First-principles data

r2SCAN gives a N atom occupying an O lattice site (N_O) in HfO₂ (hafnium oxide) (Pca2₁, orthorhombic) (charge state +2, 3-fold coordinated O site, C1 symmetry) a bond length N-O (at the defect) of 1.406 Å and a net spin moment of 1 μB.